Computed values

Crystal & Space group & Method & Result \\
\hline
trigonal SrAu$_{2}$Ga$_{2}$Sn & P-3m1 & DFT-r2SCAN & electric field gradient (EFG) V$_{zz}$ at strontium nuclei 0.43 ×10²¹ V/m²; EFG asymmetry parameter η at the Sr site 0.00; unsigned quadrupole coupling constant (QCC) of Sr 3.17 MHz; Sr NQR frequency ν$_{NQR}$ (highest line) 0.528 MHz; electric field gradient (EFG) V$_{zz}$ at gallium nuclei 9.95 ×10²¹ V/m²; EFG asymmetry parameter η at the Ga site 0.00 \\
tetragonal Ca$_{2}$Ru$_{3}$CuGe$_{4}$ & P-4m2 & DFT-r2SCAN & magnetic moment 0.00 μB per atom \\